DFT results

With RPBE, we obtain for Al segregated to the coincidence interface between Cu(111) and Ru(0001) (one solute atom per 0.72 nm², matched at 13:12 surface cells, rotated by 16.1°, Ru strained by -2.7% and -2.7%) (remark: not checked against measurements; an idealized interface, with no sites tried inside the Ru) an impurity segregation energy from substitutional solution in bulk copper, energetically most favourable site (negative if bound) of -0.37 eV.
With transition-state theory on optB88-vdW//r²SCAN+rVV10, we obtain for the reaction N-H* + TiI4 → N-TiI3* + HI on amorphous Si3N4 with surface densities of 4.3 NH2 and 4.3 NH per nm² (1.16 nm² cell, gas at 10 Pa) (remark: r2SCAN+rVV10 missed its lab check on sticking probabilities; its edge-sharing tetrahedra may be unusually reactive; one patch of a glass that a learned potential made; the slab has a lower form) an Arrhenius E_a of the reaction from the adsorbed state at 250 °C of 0.49 eV, a log10 of the rate constant from the adsorbed state in s⁻¹ at 250 °C of 6.5 and a base-10 logarithm of the reactive sticking coefficient, 250 °C of -0.2.
With CCSD(T)//ωB97X-D3(BJ), we obtain for gaseous HN3 (name: hydrazoic acid) an ionization energy without geometry relaxation of 10.79 eV and a first adiabatic ionization energy of 10.67 eV.
With HSE06 ΔSCF on r²SCAN+rVV10 geometries, we obtain for a surface O atom (bonded to Si, and to Zr of the adsorbate; 0.1 Å above the adsorbate-free surface's top heavy atom) beside reacted ZrCp(NMe2)3 (turned into C11H24N3Zr (with H from the slab, on O)) on Si(100)-(2×1) with one OH and one H coadsorbed on each dimer in a non-alternating arrangement along the row (coverage 0.85 per nm²) (remark: its lab check passed, but had no case like this; other products may be lower) an O 1s core-electron binding energy (CEBE) from the adsorbate-free substrate's vacuum level on a scale anchored to one measured line of 534.67 eV.
Calculations on the gas-phase dissociation Ti(NEtMe)4 → Ti(NEtMe)3 + NEtMe with r²SCAN-D4//ωB97X-D3(BJ) (remark: not checked against measurements) yield a bond cleavage energy at 0 K of 3.31 eV.
With rev-vdW-DF2, we obtain for Al/Ni-terminated NiAl(110) with adsorbed CH3NH (remark: this method missed its lab check) a formation energy w.r.t. CH4(g) + NH3(g) + H2(g) of 0.49 eV.
With optB88-vdW//rev-vdW-DF2, we obtain for CH3CH(CH3)OH* → CH3CH(CH2)OH* + H* on Ru(0001) (remark: not checked against measurements) a surface reaction energy ΔE, each adsorbate in its own cell of -0.09 eV.
Calculations on perovskite SrHfO3 with 4 Sr replaced by Ba in a supercell of 8 formula units (one quasi-random cell, stress-free, space group Pmm2, pseudocubic axes a ≤ b ≤ c) with r²SCAN+rVV10 (remark: not checked against measurements) yield an a-axis lattice constant of 4.117 Å, a b of 4.117 Å, a c lattice parameter of 4.138 Å, a formula-unit volume of 70.14 Å³ and an average cation–anion–cation bond angle between linked octahedra of 165.7 deg.
Calculations on Y on Ge's site in diamond-cubic Ge (space group Fd-3m) (net spin 0 μB at charge +1 and 1 μB at charge 0) with HISS (remark: it has rearranged away from the named sites; one charge is never the lowest (negative U)) yield a generalized coordinate change ΔQ, charge states +1/0 of 1.63 amu^½ Å and a maximum displacement of any atom between the q = +1 and q = 0 geometries of 0.12 Å.
With r²SCAN+rVV10, we obtain for N2H4(ads) on TiN(111) with oxygen termination (1 ML, next nitrogen sites) and an H:O ratio of 1:3 in the terminating layer, H being bound to O (coverage 1.08 per nm², intact) (remark: an idealized termination; at best metastable, as a reacted form is lower in r2SCAN+rVV10) a Bader charge on the adsorbate (net, positive for electron loss) of 0.11 e and an adsorbate-induced work function change of -0.39 eV.
Calculations on a self-supporting (101)-cut sheet of tetragonal anatase (I41/amd) TiO2 made up of 4 layers of cations (2×1 cell, with 1 × (O replaced by 2 F) on each face per 39 Å² cell) with LDA on r²SCAN+rVV10 geometries (remark: not checked against measurements) yield a specific surface energy (mean of both faces, relative to the crystal and free HF and H2O at 0 K) of 0.15 J/m², an E(products) − E(reactants) per O replaced by 2 F when the clean slab reacts with HF and liberates H2O of -1.533 eV and a vacuum-level difference ΔE_vac between the two sides (absolute value) of 0.00 eV.
With LAK on r²SCAN geometries, we obtain for an O atom (bonded to 3 In and 1 Ga; to 2 In and 1 Ga without the defect; 2.74 Å from the defect) at an O vacancy holding one H (charge -1; as H on metal; the missing O was bonded to 2 In and 1 Ga; nearest metals Ga at 1.6 Å, In at 1.9 Å, In at 2.3 Å, In at 3.2 Å and Zn at 3.3 Å) in amorphous In-Ga-Zn oxide (In:Ga:Zn = 1:2:1) (remark: such values missed their lab check; a learned potential made the glass; metals trap two of the electrons, and in HSE06 such forms are almost never as stable as charge +1) a NQCC C_Q for ¹⁷O of 2.25 MHz.